Calculations on MnFePtNi [#47] with DFT-PBEsol yield a cell parameter a of 3.646 Å, a b lattice parameter of 3.666 Å, a c-axis length of 3.690 Å, a calculated density of 12.27 g/cm3, a mean NN distance of 2.585 Å and a shortest bond length from Ni to its first coordination sphere of 2.585 Å.